Computed values

Calculations on a (10-10) slab of Au5CuSn6 (P-31m, trigonal) (film thickness 6.4 Å) with HSE06 yield a DOS within ~0.2 eV of E_F of 0.478 states/eV per atom.